Compound & Symmetry & System & Method & Remark & Result \\
\hline
elementary step TiNBr$_{2}$* → TiBr$_{2}$* + N* over the TiN(100) facet terminated by both nitrogen and titanium & - & - & RPBE//rev-vdW-DF2 & - & activation energy from the adsorbed reactant 3.00 eV \\
dissociation of adsorbed SiF$_{4}$ into SiF$_{3}$* and F* on Si-terminated NbSi$_{2}$(10-12) & - & - & optB88-vdW//rev-vdW-DF2 & the same calculation in rev-vdW-DF2 missed its lab check & activation energy from the adsorbed reactant 0.65 eV; E$_{a}$,app (from the gas-phase reactant) 0.35 eV \\
one Cu atom on a free-standing graphene membrane with a N-substituted one-ring nanopore (6 C atoms missing, 6 rim atoms replaced by N) & - & - & rev-vdW-DF2 on r2SCAN+rVV10 geometries & the same calculation in r2SCAN+rVV10 missed its lab check & adsorption energy at the most stable site, relative to the isolated atom (positive = bound) 3.36 eV; ΔE at the most stable site, relative to an adatom on the defect-free sheet -2.98 eV \\
amorphous In-Ga-Zn oxide (In:Ga:Zn = 1:1:4) & - & O atom (bonded to 2 In and 1 Zn; 3.16 Å from the defect) at an O vacancy (charge 0; the missing O was bonded to 4 Zn; nearest metals Zn at 1.7 Å, Zn at 1.8 Å, Zn at 2.0 Å, Zn at 2.1 Å and Zn at 2.8 Å) & LAK on r2SCAN geometries & such values missed their lab check; a learned potential made the glass & C_Q (e²qQ/h) of ¹⁷O 3.14 MHz \\
calcium-doped HfO$_{2}$ in the polar Pca2_1 phase, Ca on 3.12% of cation sites with compensating V_O on 1.56% of O sites & - & +2% biaxial strain relative to the polar phase's (001) plane, lowest-energy orientation for this phase, one Hf$_{31}$CaO$_{63}$ SQS cell & r2SCAN+rVV10 & not checked against measurements & energy relative to the polar o-phase (Pca2_1) film -16.1 meV per formula unit \\
MoSi2 & I4/mmm & free-standing 0.91 nm thick (110) film, 4 atomic layers, 300 K, current along [1-1-1] & PBEsol + non-self-consistent spin-orbit coupling on rescaled r2SCAN geometries & not checked against measurements & width-normalised ballistic conductance for a chemical potential shift of -0.2 eV 6.61 G₀/nm; width-normalised ballistic conductance for a chemical potential shift of -0.1 eV 5.65 G₀/nm; width-normalised ballistic conductance for a chemical potential shift of +0.1 eV 4.56 G₀/nm; width-normalised ballistic conductance for a chemical potential shift of +0.2 eV 5.11 G₀/nm \\
gas-phase reaction MoHCl3(NCMe)2 → MoCl2(NCMe)2 + HCl & - & NCMe: acetonitrile & PBE0-D3(BJ) & not checked against measurements; the products need a change of spin & ΔH‡ (298 K), one step 126.4 kJ mol⁻¹; entropy change from reactants to transition state at 298 K and 1 bar, one step 21 J/(mol K) \\
OH-terminated amorphous Al$_{2}$O$_{3}$ (7.2 OH nm⁻²) & - & reaction O-H* + MoO2Cl2 → O-MoO2Cl* + HCl at a full inhibitor layer of dichlorodimethylsilane (bound by SiMe2Cl2 + H* → SiC2H6Cl* + HCl; 3.6 per nm²), less one molecule per cell,, 1.11 nm² periodic slab, gas held at 10 Pa & transition-state theory on optB88-vdW//r2SCAN+rVV10 & not checked against measurements; one patch of a glass that a learned potential made; the slab has a lower form; with estimated vibrations & log10 of the net turnover frequency in s⁻¹ at 250 °C, neglecting competing reactions -6.5; log10 of the net turnover frequency in s⁻¹ at 400 °C, neglecting competing reactions -5.3; log10 of the net turnover frequency in s⁻¹ at 550 °C, neglecting competing reactions -4.5 \\
Cr adatom on free-standing 1L 1H-WSe$_{2}$ with a V_W + 3V_Se defect complex of adjacent sites, cut from the upper face & - & at its adsorption site for approach from above & r2SCAN+rVV10 & - & Bader charge on the Cr atom 0.86 e; Hirshfeld-partitioned spin magnetization on Cr 3.02 μ_B; total spin moment M$_{tot}$ 2 μ_B; closest Cr–Se distance 2.42 Å; closest Cr–W distance 2.89 Å \\
ZnO & - & complex of N substituting for O and N substituting for O, charge +1, spin 1/2, about C1 symmetry, nucleus: Zn with 3 O at 1.91 to 1.93 Å and 1 N at 2.10 Å, 2.1 Å from the atom with the most spin & HSE06 & this charge is never the stable one & ⁶⁷Zn quadrupolar coupling constant C$_{Q}$ 39.8 MHz; asymmetry parameter of the electric-field-gradient (EFG) tensor 0.19; ∫(ρ↑ − ρ↓) dV over the atom's Voronoi cell 0.024 electrons; spin-up minus spin-down s occupation in the atom's PAW sphere 0.005 electrons; site-projected net spin of p character (PAW sphere) 0.011 electrons; d-orbital spin population in the atom's PAW sphere 0.007 electrons \\
hydroxylated monoclinic HfO2(-111), with 2.3 terminal OH and 2.3 bridging OH per nm² & - & O atom (in C5MoO5; bonded to C, and to Hf of the surface; one of 2 alike) of the adsorbed product of the step Mo(CO)6 → Mo(CO)5* + CO, coverage 0.76 per nm² & r2SCAN ΔSCF on r2SCAN+rVV10 geometries & its lab check passed, but had no case like this; the product may have lower forms & E$_{B}$(O 1s) (adsorbate-free surface E$_{vac}$ = 0, calibrated to one experimental line) 538.43 eV; O 1s binding energy shift relative to the substrate peak 3.23 eV; O 1s initial-state shift vs. the substrate line 2.75 eV; final-state term of ΔE$_{B}$(O 1s) relative to the substrate peak 0.48 eV \\
Au interstitial in a-WN & - & starting positions at the largest voids, after relaxation, mean over sites & r2SCAN & a learned potential made the glass & atoms-in-molecules (AIM) charge on Au at the saddle of the easiest diffusion jump -0.43 e; Bader volume of Au at the saddle point of the lowest-barrier hop 20.4 Å³; magnetic moment of Au at the easiest hop's saddle 0.0 μ_B; closest-atom distance from Au at the transition state of the lowest-barrier diffusion hop 2.32 Å \\
SiH$_{4}$ adsorption on Ru/Si-terminated CsCl-type RuSi(110) & - & - & optB88-vdW//rev-vdW-DF2 & the same calculation in rev-vdW-DF2 missed its lab check on binding energies; some starts fell apart, so it may be short-lived & G$_{ads}$ (harmonic), 10 Pa, 200 °C -0.23 eV; G$_{ads}$ (harmonic), 10 Pa, 300 °C 0.01 eV; G$_{ads}$ (harmonic), 10 Pa, 400 °C 0.24 eV \\
the gas-phase dissociative electron attachment e⁻ + MoFCl3 → MoCl3⁻ + F & - & - & CCSD(T)//ωB97X-D3(BJ) & not checked against measurements & thermochemical reaction threshold ΔE(0 K) 2.10 eV \\
N$_{2}$H$_{4}$ on an isolated monolayer of MoS$_{2}$ & - & molecularly adsorbed at 0.72 per nm² & HSE06-D3//r2SCAN+rVV10 & not checked against measurements & adsorption energy (negative if bound) -0.31 eV \\
In$_{2}$Zr & No. 141 & r2SCAN-optimized geometry & HSE06 & - & v$_{F}$ (Fermi-surface average) 6.97 ×10⁵ m/s \\
bare Ru(0001) surface relative to amorphous SiO$_{2}$ with 4.1 OH nm⁻² & - & initial uptake of tricarbonyl(trimethylenemethane)ruthenium after the inhibitor acetylacetone (enol) (100 Pa; a layer with a one-molecule gap in each cell wherever it stays), under 10 Pa of precursor & transition-state theory on r2SCAN+rVV10 (no better than guessing on published processes) & this method missed its lab check on sticking probabilities; first steps on ideal surfaces, not a film's selectivity; one patch of a glass that a learned potential made; the limits are for a further step that takes 1 s or no time; the reference surface relaxed to a lower form; the slab has a lower form; this approach missed its lab check on selectivity; uptake on Ru(0001) is rough & lower bound on the orders of magnitude by which uptake is faster on Ru(0001) than on SiO$_{2}$ at 250 °C 7.2; lower bound on the orders of magnitude by which uptake is faster on Ru(0001) than on SiO$_{2}$ at 350 °C 6.9; upper estimate of log10 of the uptake rate on Ru(0001) relative to SiO$_{2}$ at 250 °C 8.7; upper estimate of log10 of the uptake rate on Ru(0001) relative to SiO$_{2}$ at 350 °C 10.2 \\
polar orthorhombic (Pca21) Hf0.5Zr0.5O2 & - & stress-free, one quasi-random Hf16Zr16O64 cell, uniform polarization reversal with the polar and spacer layers swapping roles & r2SCAN & not checked against measurements; another path to the same state is lower & ferroelectric switching barrier 70.1 meV per formula unit \\
thermal ALD of CuAl2 on Al-terminated θ-CuAl2(001) from Cu(acac)2, then Al(CH3)3 & - & doses: 10 Pa for 2 s then 100 Pa for 10 s, with 5 s purges, acac: acetylacetonate & a mean-field microkinetic model on optB88-vdW//rev-vdW-DF2 (worse than guessing on published processes) & this model missed its lab check; the precursor already loosens a ligand as it lands; the model has no sink for the precursor's carbon, so any that stays limits growth; saturation is unsure, as dense layers rebuild the surface; no growth of CuAl2, with solid Al2O3 favoured; that may be false, as this functional puts deposition too far uphill & net GPC (Al, 200 °C) 0.00 atoms/nm²; net GPC (Cu, 200 °C) 0.00 atoms/nm² \\
the gas-phase oxidative addition Rh(acac) + H2 → RhH2(acac) & - & acac: acetylacetonate & r2SCAN-D4//ωB97X-D3(BJ) & the same calculation in ωB97M-V missed its lab check on transition metals' reaction enthalpies; a ground state's spin is unsure; a species has a lower, rearranged form & ΔH$_{rxn}$ at 298 K -110.4 kJ mol⁻¹ \\
MeCHO adsorbed on hydroxylated anatase TiO2(001), with 4.7 terminal OH per nm² & - & molecularly adsorbed at 0.78 per nm² & r2SCAN+rVV10 & not checked against measurements; the real surface's reconstruction is left out; at best metastable, as a reacted form is lower in r2SCAN+rVV10 & adsorption energy (negative if bound) -0.71 eV \\
4H-SiC (11-20) surface with the remaining sites H-covered & - & reaction H2(g) + Cl* → H* + HCl(g) (exchange with a surface group; the two bonds swap partners) at a surface Si atom, co-adsorbed H on an adjacent C, slab supercell with 1.07 nm² surface area per side & RPBE//r2SCAN+rVV10 & not checked against measurements & activation energy from the adsorbed state 2.25 eV; ΔE$_{TS}$ with reactants at infinite separation as reference 2.28 eV; activation energy of the reverse reaction starting from the adsorbed products 1.61 eV \\
coherently strained Os on Pt(100) & - & 3 atomic layers & r2SCAN+rVV10 & the program warned about an electronic state & WF 5.30 eV; d$_{min}$(first layer–Pt_sub) 2.71 Å; average Bader charge of the first-layer atoms 0.17 e; absolute value of the Hirshfeld-projected spin moment per atom, top layer 0.48 μ_B; surface-layer d-band centre with respect to the Fermi level -1.50 eV \\
gaseous Co(CO)(NO)⁺ & - & doublet, cation of: carbonyl(nitrosyl)cobalt & ωB97X-D3(BJ) & - & Hirshfeld atomic charge of Co 0.51 e; Hirshfeld charge on the CO ligand 0.25 e; Hirshfeld charge on the nitrosyl ligand 0.24 e; net Hirshfeld spin population at the Co site 1.87; Hirshfeld N$_{α}$ − N$_{β}$ for the carbonyl ligand 0.00; Hirshfeld spin population on the nitrosyl ligand -0.87 \\